First-principles data

surface reaction CH2CH(CH2)O(ads) + O(ads) → CH2CH(CH)O(ads) + OH(ads) on Mo(111)
functional: harmonic transition-state theory on rev-vdW-DF2
remark: this method missed its lab check on barriers
log₁₀(k1/s⁻¹), forward step, per site with θ = 1 for each adsorbed reactant, T = 200 °C: 0.5
log₁₀(k1/s⁻¹), forward step, per site with θ = 1 for each adsorbed reactant, T = 300 °C: 2.7
log₁₀(k1/s⁻¹), forward step, per site with θ = 1 for each adsorbed reactant, T = 400 °C: 4.2
log10 of the backward rate constant in site⁻¹ s⁻¹ at 300 °C and unit coverages: 5.8

OH* → H* + O* on I-precovered Ru(0001) (5.9 I/nm²), supercell area of 1.02 nm²
functional: harmonic transition-state theory on rev-vdW-DF2
remark: this method missed its lab check on clean surfaces' barriers
lg(k_fwd/s⁻¹) at 200 °C: 0.6
lg(k_fwd/s⁻¹) at 300 °C: 2.6
lg(k_fwd/s⁻¹) at 400 °C: 4.0
log10 of the backward rate constant in site⁻¹ s⁻¹ at 300 °C and unit coverages: 1.2

Al(CH3)3* dissociation into Al(CH3)2* and CH3* on Rh(111)
functional: harmonic transition-state theory on rev-vdW-DF2
remark: this method missed its lab check on barriers
lg(k_fwd/s⁻¹) at 200 °C: 12.2
lg(k_fwd/s⁻¹) at 300 °C: 12.2
lg(k_fwd/s⁻¹) at 400 °C: 12.2
log10 of the backward rate constant in site⁻¹ s⁻¹ at 300 °C and unit coverages: 9.6
common logarithm of the reaction probability per molecule striking the surface from the gas at 300 °C: 0.0

CCHCO* → CCHC* + O* on Ir(211)
functional: harmonic transition-state theory on rev-vdW-DF2
remark: this method missed its lab check on barriers
lg(k_fwd/s⁻¹) at 200 °C: -4.8
lg(k_fwd/s⁻¹) at 300 °C: -1.8
lg(k_fwd/s⁻¹) at 400 °C: 0.2
log10 of the backward rate constant in site⁻¹ s⁻¹ at 300 °C and unit coverages: -2.3

SiClCH3* dissociation to CH3* and SiCl* on the silicon-terminated hexagonal MoSi2(10-11) surface
functional: harmonic transition-state theory on optB88-vdW//rev-vdW-DF2
remark: the same calculation in rev-vdW-DF2 missed its lab check on barriers
lg(k_fwd/s⁻¹) at 200 °C: -0.3
lg(k_fwd/s⁻¹) at 300 °C: 2.0
lg(k_fwd/s⁻¹) at 400 °C: 3.5
log10 of the backward rate constant in site⁻¹ s⁻¹ at 300 °C and unit coverages: 1.3

CH3CHCH2N(CH3)CH3* dissociation to CH3CCH2N(CH3)CH3* + H* on the NiSi(111) surface exposing both Ni and Si
functional: harmonic transition-state theory on optB88-vdW//rev-vdW-DF2
remark: the same calculation in rev-vdW-DF2 missed its lab check on barriers
lg(k_fwd/s⁻¹) at 200 °C: -0.1
lg(k_fwd/s⁻¹) at 300 °C: 2.2
lg(k_fwd/s⁻¹) at 400 °C: 3.8
log10 of the backward rate constant in site⁻¹ s⁻¹ at 300 °C and unit coverages: 0.9